{"formula": "TiSSe", "case": "2D slab, in the MoSSe lattice", "xc": "PBEsol", "mean nearest-neighbour distance [Å]": 2.423, "geometric thickness (center to center of the outermost atoms) [Å]": 3.218, "⟨d_NN⟩ (Ti site, 6-fold coordination) [Å]": 2.453}
{"formula": "TaNbAsP", "sg": "Cm", "case": "+2.4% uniaxial strain along [010], other dimensions held", "xc": "r²SCAN", "mean nearest-neighbour distance [Å]": 2.575, "smallest first-neighbour distance of phosphorus [Å]": 2.530, "largest P–ligand distance in the first coordination shell [Å]": 2.588}
{"formula": "monoclinic In₆Al₂N₇As", "sg": "Cm", "case": "applied [001]–[010] shear of +2.25%", "xc": "PBE", "mean nearest-neighbour distance [Å]": 2.098, "smallest first-neighbour distance of arsenic [Å]": 2.499, "largest As–ligand distance in the first coordination shell [Å]": 2.569}
{"formula": "hexagonal WMoSe₄", "sg": "P-6m2", "case": "biaxially strained by +2.25% in the (0001) plane, cell otherwise fixed", "xc": "PBE+D3(BJ)", "mean nearest-neighbour distance [Å]": 2.546, "smallest first-neighbour distance of tungsten [Å]": 2.549, "largest W–ligand distance in the first coordination shell [Å]": 2.549}
{"formula": "hexagonal Ni₄GeSi", "sg": "P-6m2", "case": "in the Pt₄GeSi lattice", "xc": "PBEsol", "mean nearest-neighbour distance [Å]": 2.476, "first-shell ⟨d⟩ at the Ni site [Å]": 2.772}
{"formula": "hexagonal La₂Mn₂I", "sg": "P-6m2", "case": "applied [1-100]–[0001] shear of +4.5%", "xc": "PBEsol", "remark": "doubtful", "mean nearest-neighbour distance [Å]": 2.769, "smallest first-neighbour distance of iodine [Å]": 3.338, "largest I–ligand distance in the first coordination shell [Å]": 3.515}
{"formula": "rhombohedral In₅Sb₄Bi", "sg": "R3m", "case": "ε = +2.25% along [0001], all other strain components zero", "xc": "PBEsol", "mean nearest-neighbour distance [Å]": 2.855, "smallest first-neighbour distance of antimony [Å]": 2.849, "largest Sb–ligand distance in the first coordination shell [Å]": 2.865}
{"formula": "monoclinic Ta₃Nb₂C₅", "sg": "C2/m", "case": "biaxially strained by +2.4% in the (010) plane, cell otherwise fixed", "xc": "PBEsol", "mean nearest-neighbour distance [Å]": 2.243, "smallest first-neighbour distance of tantalum [Å]": 2.236, "largest Ta–ligand distance in the first coordination shell [Å]": 2.279}
{"formula": "rhombohedral gallium(III) phosphide", "sg": "R-3m", "case": "biaxially strained by +1.5% in the (0001) plane, cell otherwise fixed", "xc": "PBEsol", "mean nearest-neighbour distance [Å]": 2.304, "smallest first-neighbour distance of gallium [Å]": 2.396, "largest Ga–ligand distance in the first coordination shell [Å]": 2.460}
{"formula": "hexagonal V₂InC", "sg": "P6₃/mmc", "case": "biaxially strained by +3% in the (0001) plane, cell otherwise fixed", "xc": "r²SCAN", "mean nearest-neighbour distance [Å]": 2.284, "smallest first-neighbour distance of indium [Å]": 2.974, "largest In–ligand distance in the first coordination shell [Å]": 3.099}
{"formula": "SrPd", "sg": "Cmcm", "case": "on the lattice of SrPb", "xc": "r²SCAN", "mean nearest-neighbour distance [Å]": 3.002, "⟨d_NN⟩ (Pd site, 9-fold coordination) [Å]": 3.374}
{"formula": "CoPd2Au2Cu", "sg": "Pm", "case": "+2% biaxial strain in the (001) plane, other dimensions held", "xc": "PBE", "mean nearest-neighbour distance [Å]": 2.643, "smallest first-neighbour distance of palladium [Å]": 2.582, "largest Pd–ligand distance in the first coordination shell [Å]": 2.931}
{"formula": "rhombohedral SnZrO₃", "sg": "R3m", "case": "biaxially strained by +1% in the (0001) plane, cell otherwise fixed", "xc": "PBEsol", "mean nearest-neighbour distance [Å]": 2.073, "smallest first-neighbour distance of oxygen [Å]": 2.034, "largest O–ligand distance in the first coordination shell [Å]": 2.227}
{"formula": "rhombohedral Sn₃GeTe₃Se", "sg": "R3m", "case": "biaxially strained by -3% in the (0001) plane, cell otherwise fixed", "xc": "PBEsol", "mean nearest-neighbour distance [Å]": 2.849, "smallest first-neighbour distance of tin [Å]": 2.855, "largest Sn–ligand distance in the first coordination shell [Å]": 3.196}
{"formula": "monoclinic Co₂GeSi", "sg": "P2₁", "case": "applied [010]–[100] shear of +5.4%", "xc": "PBE", "mean nearest-neighbour distance [Å]": 2.325, "smallest first-neighbour distance of cobalt [Å]": 2.286, "largest Co–ligand distance in the first coordination shell [Å]": 2.882}
{"formula": "WMo2VS8", "sg": "Imm2", "case": "-3.6% biaxial strain in the (010) plane, other dimensions held", "xc": "r2SCAN+D3(BJ)", "mean nearest-neighbour distance [Å]": 2.352, "smallest first-neighbour distance of sulfur [Å]": 2.313, "largest S–ligand distance in the first coordination shell [Å]": 2.376}